crystal; space group; method; theoretical smallest direct gap [eV]
SnF4; I4/mmm; SCAN; 4.31